Calculated properties

Compound & System & Method & Result \\
\hline
fcc copper (110) & film 5.1 angstroms in thickness & PBEsol+D3(BJ) & near-Fermi-level density of states (DOS, window half-width ≈ 0.2 eV) 0.358 states/eV per atom \\
chernovite-(Y) (yttrium arsenate) & - & GGA-PBE & low-frequency dielectric constant 10.4 \\